Computed values

Ca2CoC2N2 (C2/c) was studied in r2SCAN, where its density of states N(E) averaged over approximately E_F ± 0.4 eV equals 0.278 states/eV per atom.
Within r2SCAN, Hf3Ti2W3C4 (P3m1) is found to have a cell parameter a of 3.124 Å and a unit-cell parameter c of 19.83 Å.